First-principles data

Formula; Space group; Case; Theory; Remark; Result; experiment
rock-salt vanadium(III) nitride; -; -; revPBE; doubtful: the cell's symmetry or starting geometry may have kept it from a lower structure; "density of states within about 0.2 eV of the Fermi level 0.880 states/eV per atom; mean Fermi velocity 4.274 10⁵ m/s; shear modulus (Hill average) 156.6 GPa; Young's modulus (Hill average) 400.7 GPa; elastic constant C11 587.8 GPa; elastic constant C12 160.6 GPa"; "shear modulus = 159 GPa (isotropic average), Young's modulus = 380 GPa (cubic, 298 K); VN (cubic, Fm-3m): C11 = 537 GPa (epitaxial single-crystal film on MgO(001), 2.6 um thick, SAW velocity directional variation), C12 = 121 GPa (epitaxial single-crystal film on MgO(001), 1.2 um thick, SAW velocity directional variation)"
orthorhombic TiNbO4 (titanium niobium oxide); Pmn21; -; DFT-PBE; -; "density 5.002 g/cm³; mean distance to the nearest neighbour 1.989 Å; lattice constant a 2.982 Å; lattice constant b 9.551 Å; lattice constant c 4.774 Å; mean distance from the Nb site to its 6 nearest neighbours 2.038 Å"; -
CuNiO4 (copper nickel oxide); -; ultrathin sheet, +2% biaxial strain in its plane; DFT (r2SCAN); -; electron affinity 7.9 eV; -
rhombohedral Li2HfMoO6 (lithium hafnium molybdenum oxide); R3; -; DFT-PBEsol; -; "lattice constant a 5.215 Å; lattice constant c 14.09 Å; density 5.770 g/cm³; mean distance to the nearest neighbour 1.936 Å; shortest distance from O to its first shell of neighbours 1.827 Å; longest distance from O to its first shell of neighbours 2.108 Å"; -